{"formula": "dried a-SiO2 with strained, exposed Si sites and 1.4 free OH/nm²", "case": "reaction [C6H5N]H* + HfCl4 → [C6H5N]HfCl3* + HCl at a full inhibitor layer of aniline (bound by aniline → C6H6N* + H*; 1.4 per nm²), less one molecule per cell,, 1.45 nm² supercell", "xc": "HSE06-D3(BJ)//r2SCAN+rVV10", "remark": "not checked against measurements; an unconfirmed saddle; one patch of a glass that a learned potential made; the slab has a lower form", "transition-state energy (relative to the separated reactants) [eV]": 0.33, "activation barrier (from the adsorbed state) [eV]": 1.83}